Computed values

Task: estimate the DFT (PBE) result for Nb2TaHfN4 in C2/m (uniaxial strain ∥ [100]: +2%).
Answer: cell length a 10.61 Å, b 3.122 Å, c-axis lattice parameter 5.451 Å, ρ 11.21 g/cc, mean nearest-neighbour distance 2.193 Å and min. N–1NN distance 2.165 Å

Task: estimate the DFT (PBEsol) result for ordered In0.5Ga1.5O3 in R3 (uniaxial strain ∥ [0001]: -2.25%).
Answer: cell length a 5.163 Å, c-axis lattice parameter 13.39 Å, ρ 6.767 g/cc, mean nearest-neighbour distance 1.952 Å, min. O–1NN distance 1.926 Å and maximum first-shell bond length around oxygen 2.264 Å

Task: estimate the rev-vdW-DF2 result for ZrTaTe4 in P-3m1 (-0.75% uniaxial strain along [11-20]).
Answer: cell length a 3.795 Å, c-axis lattice parameter 13.51 Å, ρ 7.753 g/cc, mean nearest-neighbour distance 2.849 Å, min. Zr–1NN distance 2.881 Å and maximum first-shell bond length around zirconium 2.885 Å

Task: estimate the DFT (PBEsol) result for GaInAsSb in Pmm2 (uniaxial strain ∥ [010]: -2.25%).
Answer: cell length a 4.290 Å, b 4.233 Å, c-axis lattice parameter 6.187 Å, ρ 5.635 g/cc, mean nearest-neighbour distance 2.573 Å and min. In–1NN distance 2.630 Å

Task: estimate the rev-vdW-DF2 result for Ge2SbS2I3 in Cmcm.
Answer: cell length a 4.137 Å, b 13.75 Å, c-axis lattice parameter 15.75 Å, ρ 5.279 g/cc, mean nearest-neighbour distance 2.754 Å and min. I–1NN distance 3.015 Å

Task: estimate the r2SCAN meta-GGA result for ordered ZnS0.5Te0.5 in P3m1.
Answer: cell length a 4.077 Å, c-axis lattice parameter 13.32 Å, ρ 5.031 g/cc and mean nearest-neighbour distance 2.437 Å

Task: estimate the PBE+U result for Ni3Fe2EuP3 in Cmcm.
Answer: cell length a 3.576 Å, b 11.83 Å and c-axis lattice parameter 11.40 Å

Q: What does DFT (PBEsol) give for Pt3CaO6 in Cmmm?
A: The cell length a is 7.198 Å, the b is 10.13 Å, the c-axis lattice parameter is 3.225 Å, the ρ is 10.19 g/cc and the mean nearest-neighbour distance is 2.024 Å.

Task: estimate the DFT (PBE) result for ScY2AsN4 in Pmm2 (external pressure of 2 GPa).
Answer: cell length a 3.916 Å, b 4.741 Å, c-axis lattice parameter 6.624 Å, ρ 4.776 g/cc, mean nearest-neighbour distance 2.198 Å and min. N–1NN distance 2.157 Å

Q: What does DFT (PBE) give for ordered Sn0.75Si0.25O2 in Pmmm (under biaxial strain of -1% in the (010) plane)?
A: The cell length a is 3.086 Å, the b is 6.612 Å, the c-axis lattice parameter is 6.636 Å, the ρ is 6.282 g/cc, the mean nearest-neighbour distance is 1.961 Å and the min. Si–1NN distance is 1.867 Å.

Q: What does r2SCAN meta-GGA give for NbHf5C6 in C2/m (under biaxial strain of +1.2% in the (001) plane)?
A: The cell length a is 5.705 Å, the b is 9.886 Å, the c-axis lattice parameter is 5.618 Å, the ρ is 11.78 g/cc, the mean nearest-neighbour distance is 2.300 Å and the min. Hf–1NN distance is 2.313 Å.

Task: estimate the DFT (PBEsol) result for ordered Cd0.75Zn0.25S in Pm (under biaxial strain of -1% in the (001) plane).
Answer: cell length a 6.940 Å, b 3.982 Å, c-axis lattice parameter 13.52 Å, ρ 4.784 g/cc, mean nearest-neighbour distance 2.426 Å and min. Cd–1NN distance 2.484 Å

Task: estimate the DFT (PBE) result for Zr2Sr2OSe5 in Amm2.
Answer: cell length a 6.264 Å, b 7.211 Å, c-axis lattice parameter 12.11 Å, ρ 4.668 g/cc, mean nearest-neighbour distance 2.596 Å and min. Sr–1NN distance 3.131 Å

Q: What does DFT (PBEsol) give for VAlGe2 in R3m?
A: The cell length a is 3.986 Å, the c-axis lattice parameter is 15.76 Å, the ρ is 5.128 g/cc, the mean nearest-neighbour distance is 2.492 Å, the min. V–1NN distance is 2.487 Å and the maximum first-shell bond length around vanadium is 2.762 Å.

Task: estimate the DFT (PBE) result for VTiO3 in R3c (under biaxial strain of -0.8% in the (11-20) plane).
Answer: cell length a 5.013 Å, c-axis lattice parameter 14.29 Å, ρ 4.662 g/cc, mean nearest-neighbour distance 1.962 Å, min. O–1NN distance 1.944 Å and maximum first-shell bond length around oxygen 2.141 Å

Q: What does r2SCAN meta-GGA give for ordered Hg0.5Zn0.5S in P3m1 (external pressure of 1 GPa)?
A: The cell length a is 3.947 Å, the c-axis lattice parameter is 19.81 Å, the ρ is 6.151 g/cc, the mean nearest-neighbour distance is 2.385 Å, the min. Zn–1NN distance is 2.304 Å and the maximum first-shell bond length around zinc is 2.387 Å.